Simulation summary

Task: estimate the DD-PBE0 on HSE06 geometries result for C on O's site next to Sc on Hf's site in monoclinic HfO2 (space group P21/c) (charge +1, spin 1, on the O site with 3 Hf at a mean 2.08 Å, about C1 symmetry, nucleus: Hf with 7 O at 2.03 to 2.32 Å, 3.16 Å from the atom with the most spin) (remark: the ground state is unsure; the isotropic part lacks core polarization).
Answer: A_iso(¹⁷⁷Hf) 17.2 MHz and ¹⁷⁷Hf anisotropic hyperfine parameter b (A∥ = a + 2b) 1.20 MHz

Task: estimate the LAK on r2SCAN geometries result for an O atom (bonded to 4 In; 3.70 Å from the defect) at an O vacancy (charge +2; the missing O was bonded to 3 In and 1 Ga; nearest metals In at 2.4 Å, In at 2.4 Å, Ga at 2.5 Å, In at 2.6 Å and Ga at 3.1 Å) in non-crystalline In-Ga oxide of metal composition In:Ga = 1:1 (remark: such values missed their lab check; a learned potential made the glass; includes a lasting rearrangement of the glass).
Answer: C_Q (e²qQ/h) of ¹⁷O -0.79 MHz

Task: estimate the r2SCAN+rVV10//rev-vdW-DF2 result for the reaction HCOOH* → HCO* + OH* on Ru(0001) precovered with 3.1 Me-amd per nm² (1.59 nm² cell, Me-amd: N,N'-dimethylacetamidinate) (remark: the same calculation in rev-vdW-DF2 missed its lab check on clean surfaces' barriers; it binds differently on the clean surface; the clean surface's cell may differ in width).
Answer: difference in gas-referenced transition-state energy between the covered and clean surfaces (covered − clean) 0.49 eV

Q: What does rev-vdW-DF2 give for CH3O-precovered (7.8 nm⁻²), Si-terminated NbSi2(10-12) with adsorbed Si2H6 (1.53 nm² of surface per periodic cell) (remark: the surface itself rearranges; an adsorbed state may be short-lived; it may split as it lands)?
A: The q_ads (Bader) is 0.01 e, the work-function difference between the surface with and without the adsorbate is 0.05 eV and the top harmonic vibrational frequency of the adsorbed species is 2166 1/cm.

Task: estimate the harmonic transition-state theory on optB88-vdW//rev-vdW-DF2 result for the reaction MoOF4* → MoF4* + O* on Mo(110) precovered with 3.6 C2H5 per nm² (1.12 nm² cell) (remark: the same calculation in rev-vdW-DF2 missed its lab check on clean surfaces' barriers; the layer rearranges into a higher form than its reference, and a lower one may exist; it may split as it lands; may be too fast, as any rise to the separated fragments isn't counted).
Answer: log10 of the forward rate constant in s⁻¹ at 200 °C 10.8, log10 of the forward rate constant in s⁻¹ at 300 °C 11.2 and log10 of the forward rate constant in s⁻¹ at 400 °C 11.4

Task: estimate the G0W0@ωB97X-D3(BJ)//ωB97X-D3(BJ) result for gaseous PhEt (name: ethylbenzene) (remark: not checked against measurements).
Answer: negative of the energy of occupied level 14 relative to vacuum, counted from the highest, degenerate levels grouped 20.7 eV, negative of the energy of occupied level 15 relative to vacuum, counted from the highest, degenerate levels grouped 23.2 eV, negative of the energy of occupied level 16 relative to vacuum, counted from the highest, degenerate levels grouped 24.7 eV and negative of the energy of occupied level 17 relative to vacuum, counted from the highest, degenerate levels grouped 26.5 eV

Task: estimate the PBEsol ΔSCF on r2SCAN+rVV10 geometries result for a C atom (in a molecule with no bond to the surface; bonded to H and 2 C; one of 5 alike) of intact adsorbed SiPh(OMe)3 on hydroxylated alpha-phase Al2O3 (0001) with 15.3 × 10¹⁴ bridging OH groups per cm² (surface coverage 0.73 nm⁻²) (remark: its lab check passed, but had no case like this).
Answer: C 1s core-level binding energy (CLBE, from the surface's pre-adsorption vacuum level, aligned to one measured peak) 289.76 eV

Task: estimate the r2SCAN-D4//ωB97X-D3(BJ) result for the reaction IrCl(CO)3(g) + SiH3N(CH3)2(g) → Ir(N(CH3)2)(CO)3(g) + SiH3Cl(g) (ligand exchange) (remark: not checked against measurements; the saddle lies below the separated products).
Answer: activation enthalpy at 298 K relative to the separated reactants on the singlet surface 24.8 kJ mol⁻¹

Task: estimate the TASK result for substitutional nitrogen (N_O) with additional hydrogen near the a-SiO2/a-InGaZnO4 heterointerface (d_int = 1.1 Å (in a-InGaZnO4, from interface #2)) (remark: one site in one model; a metastable level in HSE06; the passivant doesn't stay bonded at the defect; the defect moves or rebonds away from this site; includes a wider rearrangement of the stack; an unsure charge correction; its depth differs with its charge; the same calculation in HSE06 missed its lab check).
Answer: trap energy ET − EV for the +5/+4 transition, with respect to the a-InGaZnO4 valence band 1.45 eV

Q: What does r2SCAN + T-matrix give for Li on a lattice site in cubic diamond (C) (uncharged, 3 unpaired e⁻) (remark: not checked against measurements; leaves out scattering by the defect's spin or reorientation; rough, as an atom is too loosely held to be harmonic)?
A: The lowest resonant phonon-scattering frequency, sharp or broad, from the scattering phase shifts is 3.0 THz.

Q: What does DFT-r2SCAN give for an O atom (bonded to 3 Ga; to 1 In and 2 Ga without the defect; 2.62 Å from the defect) at interstitial H (charge -1; as a hydroxyl; nearest metals Ga at 2.4 Å, Ga at 2.6 Å, In at 2.7 Å, Ga at 2.9 Å and In at 2.9 Å) in non-crystalline In-Ga oxide of metal composition In:Ga = 1:2 (remark: not checked against measurements; a learned potential made the glass; metals trap two of the electrons, and in HSE06 such forms are almost never as stable as charge +1; includes a lasting rearrangement of the glass; without the cell's charged background, about 0.2 eV higher per unit of positive charge; with the core hole its sign may differ)?
A: The ΔEB(O 1s, initial state) with respect to the pristine-film O average is 0.06 eV and the initial-state O 1s core-level binding energy shift relative to the same atom in the defect-free structure is -0.14 eV.

Q: What does r2SCAN+rVV10 give for antipolar orthorhombic (Pbca) HfO2 with Ce on 12.5% of the cation sites (clamped to the polar phase's (001) plane at 0% biaxial strain, in its own lowest orientation, one quasi-random Hf28Ce4O64 cell) (remark: not checked against measurements)?
A: The minimum pseudocubic lattice parameter is 5.073 angstrom, the intermediate pseudo-cubic cell parameter is 5.091 angstrom and the max(apc, bpc, cpc) is 5.272 angstrom.

Task: estimate the PBEsol + Kubo-Greenwood result for Sn randomly substituted for Si in TiSi2 (space group No. 70) (11.9 defects per 100 lattice sites, i.e. 18% of the Si sublattice, static lattice, directionally averaged) (remark: over 15% unsure, as the sampled cells differ; the extrapolation to zero broadening is over 20% unsure).
Answer: residual electrical resistivity 20.1 uOhm cm and residual resistivity per unit defect concentration 1.7 μΩ cm per % of sites

Task: estimate the DFT-r2SCAN result for Gd on C's site in Si2CN4 (space group Aea2).
Answer: nearest-neighbour distance dNN of Gd (neighbour: N), charge +3 2.36 angstrom, off-center distance of the Gd dopant, charge state +3 2.24 angstrom, nearest-neighbour distance dNN of Gd (neighbour: N), charge +2 2.21 angstrom, off-center distance of the Gd dopant, charge state +2 2.45 angstrom, nearest-neighbour distance dNN of Gd (neighbour: N), charge +1 2.17 angstrom and off-center distance of the Gd dopant, charge state +1 2.33 angstrom

Q: What does DFT-r2SCAN give for an O atom (bonded to 3 In and 2 Zn; to 2 In and 2 Zn without the defect; 3.89 Å from the defect) at an O vacancy (charge +2; the missing O was bonded to 4 In and 1 Zn; nearest metals In at 2.3 Å, In at 2.3 Å, Zn at 2.4 Å, In at 2.4 Å and In at 2.5 Å) in non-crystalline In-Zn oxide of metal composition In:Zn = 2:1 (remark: such values missed their lab check; a learned potential made the glass)?
A: The C_Q (e²qQ/h) of ¹⁷O is -1.15 MHz and the ηQ is 0.65.

Q: What does binary-encounter-Bethe (BEB) theory on G0W0 levels//ωB97X-D3(BJ) give for gaseous Zn(NMe2)2 (name: bis(dimethylamido)zinc) (remark: this method missed its lab check)?
A: The maximum total ionisation cross section by electron impact is 20.2 Å².

Task: estimate the LAK on r2SCAN geometries result for an O atom (bonded to 1 In and 2 Ga; 3.13 Å from the defect) at interstitial H (charge -1; as H on metal; nearest metals Ga at 1.8 Å, In at 1.9 Å, Ga at 2.8 Å, Ga at 3.0 Å and Zn at 3.2 Å) in amorphous In-Ga-Zn oxide (In:Ga:Zn = 1:4:1) (remark: such values missed their lab check; a learned potential made the glass; usually not the lowest form at this charge).
Answer: C_Q (e²qQ/h) of ¹⁷O 5.44 MHz

Task: estimate the DFT-r2SCAN result for an O atom (bonded to 2 In and 1 Zn; 3.17 Å from the defect) at interstitial H (charge -1; as a hydroxyl; nearest metals Zn at 2.5 Å, Zn at 2.7 Å, In at 2.8 Å, In at 2.8 Å and In at 2.9 Å) in non-crystalline In-Zn oxide of metal composition In:Zn = 5:1 (remark: such values missed their lab check; a learned potential made the glass; it may ionize in a larger cell; metals trap two of the electrons, and in HSE06 such forms are almost never as stable as charge +1).
Answer: C_Q (e²qQ/h) of ¹⁷O 3.67 MHz and ηQ 0.36

Task: estimate the DFT-r2SCAN result for N incorporated on the O sublattice paired with Si incorporated on the Y sublattice in cubic Y2O3 (space group No. 206) (charge +4, C1 symmetry, local vibrational mode: the 3rd highest of 6) (remark: its lab check passed, but had no case like this).
Answer: ω_harm 874 1/cm and harmonic wavenumber for ²⁸Si → ³⁰Si isotopic substitution at the Si atom of the defect 863 1/cm

Q: What does r2SCAN+rVV10//rev-vdW-DF2 give for gaseous OsC10H17 in the saturated vapor over solid Os2(C5Me5)2H4 (crystal of discrete molecules packed in P2/c, 2 f.u. in the primitive cell) (remark: the same calculation in rev-vdW-DF2 missed its lab check on differences between like compounds; melting and decomposition are ignored; a very soft mode may overstate the entropy and pressure)?
A: The yi at T_sat(1 Torr) is 8e-22.

Q: What does RPBE give for boron at a Σ3 (110) twist grain boundary in body-centered cubic tungsten (number of solute atoms per unit GB area = 1.17 nm⁻²) (remark: the same calculation in r2SCAN missed its lab check)?
A: The min. E_seg, E(most stable segregation site) − E(most stable site in bulk W) is -1.50 eV.

Q: What does LDA on r2SCAN+rVV10 geometries give for a shorted capacitor of polar (Pca21) Hf0.5Zr0.5O2 (001) between O-ended RuO2(100) electrodes (8 cation planes thick, ordered alloy, rutile RuO2 strained to fit the film, abrupt single-domain model, polarization counted from cubic fluorite, with 1/2 O removed and 1/2 F added for each outermost cation at its top interface, polarized toward the top interface) (remark: not checked against measurements; an electrode reconstructed; an energy is sensitive to spin; the reference film became distorted at an interface; includes any change in the interface's reconstruction)?
A: The energy change from the stoichiometric interface (relative to O2 and F2 at 0 K, uncorrected) is -0.99 eV per O replaced.

Task: estimate the PBEsol ΔSCF on r2SCAN+rVV10 geometries result for a surface O atom (bonded to 2 H and Ga; donating an H bond to O; 0.1 Å below the adsorbate-free surface's top heavy atom) beside reacted acetylacetone (enol) (split into C5H7O2 (on Ga) and H (on O)) on hydroxylated β-Ga2O3(010) surface with 5.8 terminal and 5.8 bridging OH groups per nm² (surface coverage 0.73 nm⁻²) (remark: its lab check passed, but had no case like this; other products may be lower).
Answer: O 1s core-level binding energy (CLBE, from the surface's pre-adsorption vacuum level, aligned to one measured peak) 538.58 eV and oxygen 1s core-electron binding energy shift (ΔCEBE) from the same level in the substrate 2.80 eV

Task: estimate the DFT-r2SCAN result for Ge on Mo's site in MoP (space group P-6m2) (remark: not checked against measurements).
Answer: defect formation energy of dissolved Ge, chemical potentials fixed by bulk Ge and bulk Mo 4.37 eV